Simulation summary

Calculations on the reaction F* + HfCp(NMe2)3 → NMe2* + Hf(C5H5)F(NMe2)2 (HfCp(NMe2)3 = (cyclopentadienyl)tris(dimethylamido)hafnium) on TiN(111):F (one F in each N site of the next layer to grow) (0.93 nm² periodic slab model) with optB88-vdW//r²SCAN+rVV10 (remark: r2SCAN+rVV10 missed its lab check on barriers; a lower path may exist; a structure isn't fully relaxed; crowded by its periodic images) yield an E<sub>a</sub> from the adsorbed state of 2.55 eV and an energy of the transition state with respect to the separated reactants of 1.61 eV.

With rev-vdW-DF2//r²SCAN+rVV10, we obtain for the reaction O-H* + Y(MeCp)3 → O-Y(MeCp)2* + MeCpH (Y(MeCp)3 = tris(methylcyclopentadienyl)yttrium) at a full inhibitor layer of (dimethylamino)trimethylsilane (bound by SiMe3(NMe2) + H* → SiC3H9* + C2H7N; 2.8 per nm²) on amorphous SiO<sub>2</sub> with 4.1×10¹⁴ OH/cm² (1.45 nm² periodic slab model) (remark: not checked against measurements; a product has no bond to the surface, and might desorb; a spectator ligand has slipped on or left its metal; one patch of a glass that a learned potential made; other bonds change too; the slab has a lower form) a reaction energy before product desorption, relative to the separated reactants of 2.00 eV and a reaction energy between isolated reactants and isolated products of 2.35 eV.

With transition-state theory on ωB97M-V//r²SCAN+rVV10, we obtain for the reaction O-[C3H9Si]* + InCp → O-In* + [C3H9Si]C5H5 (InCp = (cyclopentadienyl)indium) at a full inhibitor layer of (dimethylamino)trimethylsilane (bound by SiMe3(NMe2) + H* → SiC3H9* + C2H7N; 2.5 per nm²), less one molecule per cell, on amorphous HfO<sub>2</sub> with 6.7×10¹⁴ OH/cm² (1.19 nm² supercell, gas pressure 10 Pa) (remark: not checked against measurements; one patch of a glass that a learned potential made; with estimated vibrations) a lg(r<sub>net</sub> / s⁻¹) per site, competing pathways excluded, T = 150 °C of -22.7, a lg(r<sub>net</sub> / s⁻¹) per site, competing pathways excluded, T = 250 °C of -18.3 and a lg(r<sub>net</sub> / s⁻¹) per site, competing pathways excluded, T = 350 °C of -15.3.

With transition-state theory on rev-vdW-DF2//r²SCAN+rVV10, we obtain for bis(cyclopentadienyl)cobalt adsorbed on a full inhibitor layer of butanethiol (bound by BuSH → C4H9S* + ½ H2; 5.7 per nm²), less one molecule per cell, on bare Ru(0001) slab (1.57 nm² supercell, gas pressure 10 Pa) (remark: not checked against measurements; with estimated vibrations) a log10 of the equilibrium fractional coverage by the intact molecule at 250 °C, ignoring reactions of -8.9.

With rev-vdW-DF2//r²SCAN+rVV10, we obtain for the reaction [C6H5N]H* + AlH3(NMe3) → [C6H5N]AlH2(NMe3)* + H2 (AlH3(NMe3) = trihydrido(trimethylamine)aluminium) at a full inhibitor layer of aniline (bound by aniline → C6H6N* + ½ H2; 5.4 per nm²) on bare Cu(111) slab (1.48 nm² periodic slab model) (remark: not checked against measurements; from a constrained structure, not a true saddle) an energy of the transition state with respect to the separated reactants of 4.07 eV and an E<sub>a</sub> from the adsorbed state of 4.38 eV.

With transition-state theory on r²SCAN+rVV10, we obtain for the reaction Hf(MeCp)2Me2 → C14H19Hf* + H* (by C-H scission; Hf(MeCp)2Me2 = dimethylbis(methylcyclopentadienyl)hafnium) at a full inhibitor layer of acetic acid (bound by AcOH → C2H3O2* + ½ H2; 7.4 per nm²) on bare W(110) (1.48 nm² cell, gas at 10 Pa) (remark: not checked against measurements; from a constrained structure, not a true saddle; the final products' energy is unknown; the inhibitors move aside, over an unknown barrier; with estimated vibrations) a lg(r<sub>net</sub> / s⁻¹) per site, competing pathways excluded, T = 150 °C of -51.4, a lg(r<sub>net</sub> / s⁻¹) per site, competing pathways excluded, T = 250 °C of -42.2 and a lg(r<sub>net</sub> / s⁻¹) per site, competing pathways excluded, T = 350 °C of -35.9.